DFT results

Q: What does PBEsol ΔSCF on r²SCAN+rVV10 geometries give for a surface Mo atom (bonded to 2 O and 10 Mo; 1.1 Å below the surface's top heavy atom; one of 8 alike) of Mo(110), with half a layer of O in threefold hollows (2×1)?
A: The Mo 3d5/2 core-level binding energy relative to EF (calibrated against one experimental peak) is 228.22 eV and the Mo 3d5/2 BE shift from the substrate signal is 0.33 eV.